Ti₃Pt₃Ge₂C (I4̄m2, No. 119) by DFT (r2SCAN) => density 9.936 g/cm³, mean distance to the nearest neighbour 2.487 Å, lattice constant a 4.188 Å, lattice constant c 16.88 Å, mean distance from the C site to its 4 nearest neighbours 2.463 Å
NbPt (P4/nmm, No. 129) by DFT (PBEsol) => elastic Debye temperature 282.9 K
AgRhS₂ (R3̄m, No. 166) by DFT (PBEsol) => mean electron mass 0.27 electron masses
Y₆MoO₁₂ (R3̄, No. 148), uniaxially strained by -3% along [112̄0] by DFT (r2SCAN) => volume 13.3 Å³ per atom
NbSTe (P3m1, No. 156) by rVV10 => density of states within about 0.2 eV of the Fermi level 0.848 states/eV per atom
CsRb₃I₈ (Cm, No. 8) by DFT (PBEsol) (remark: without LO-TO splitting) => top optical phonon 151 cm⁻¹
zinc titanium nitride (I4̄2d, No. 122) by DFT (r2SCAN) => energy of formation -1.06 eV per atom
Cd5HgSe4Te2 (P3m1), +4.5% uniaxial strain along [11-20], other dimensions held by DFT (r2SCAN) => lowest optical phonon at the zone centre (negative if imaginary) 17.82 cm⁻¹